Computed values

1. CaMnO3 in Cmcm: vdW-DF2 largest local spin magnetic moment μ_spin 2.502 μ_B, MCA energy (positive for easy-axis anisotropy) -0.004 meV per atom, MAE density (easy axis if positive) -0.039 MJ/m³, orbital part of the moment on the most strongly magnetic element -0.022 μ_B [experimental value: CaMnO3 (perovskite, Pnma): ordered moment 2.7 μB (for Mn, 97% of Mn as Mn4+)]
2. ZrTaNbWS8 in Cm, no. 8: optB88-vdW D(E) averaged from about 0.4 eV below to about 0.4 eV above EF 0.525 states/eV per atom
3. COTe in R3m, no. 160: DFT-LDA V/N 23.4 A^3/atom
4. MnPb4 in Fmmm, no. 69, ε_biax = -1% in the (001) plane: r²SCAN (remark: not the ground state) largest local spin magnetic moment μ_spin 3.919 μ_B, E(ε) − E(0) 2.204 meV per atom, direction-averaged in-plane stress σip (positive for tension) -0.946 GPa
5. In2Al2NAs3 in P-4m2, no. 115: TM V/N 21.8 A^3/atom
6. Zr5TaSi4 in P4/m, no. 83, ε_biax = +2.4% in the (001) plane: SCAN D(E) averaged from about 0.2 eV below to about 0.2 eV above EF 0.626 states/eV per atom
7. Ca3SnF2 in Cmcm, no. 63: SG4 hole conductivity effective mass (directional harmonic mean) 1.542 m0
8. ZrSnS2Se2 in Cm, no. 8: HSE06+D3(BJ) (remark: doubtful) calculated lowest direct band-gap energy E_dir 0.974 eV